Compound, Space group, System, Theory, Remark, Result
Ti2CN, No. 141, "Pd hopping between interstitial positions, an ordered alloy", r2SCAN meta-GGA, -, Bader charge of Pd (at the transition state) -0.08 e; magnetic moment of Pd (at the transition state) 0 μB; relaxation volume (at the transition state) 25.0 Å³; shortest Pd-N distance (at the transition state) 1.91 Å; shortest Pd-C distance (at the transition state) 1.94 Å; shortest Pd-Ti distance (at the transition state) 2.07 Å
Ti3SiC2, P63/mmc, "Pd migration by the vacancy mechanism, on Si's site, paired with a vacancy of Si", r2SCAN meta-GGA, -, Bader charge of Pd (in the lowest state) -1.18 e; magnetic moment of Pd (in the lowest state) 0 μB; relaxation volume (in the lowest state) 6.0 Å³; shortest Pd-Si distance (in the lowest state) 2.65 Å; shortest Pd-Ti distance (in the lowest state) 2.73 Å
clean Pd(111) surface, -, "surface Pd atom (bonded to 9 Pd, and to C of the adsorbate; 0.2 Å above the adsorbate-free surface's top heavy atom; one of 2 alike) beside reacted InMe3 (split into CH3In (on Pd) and 2 × CH3 (on Pd)), coverage 0.95 per nm²", r²SCAN on r²SCAN+rVV10 geometries, other products may be lower, "Bader charge of Pd (ground state) 0.07 e; Bader charge of Pd (with the core hole, counting its charge) 0.21 e"
substitutional Pd on the Cu site in amorphous Cu50Ta50, -, mean over sites, r2SCAN meta-GGA, a learned potential made the glass, Bader charge of Pd -1.02 e; Bader volume of Pd 16.9 Å³; magnetic moment of Pd 0 μB; distance from Pd to its nearest atom 2.51 Å
TaSi2, No. 180, Pd(Si), r2SCAN meta-GGA, -, Bader charge of Pd -0.85 e; magnetic moment of Pd 0 μB; relaxation volume 5.3 Å³; shortest Pd-Si distance 2.52 Å; shortest Pd-Ta distance 2.70 Å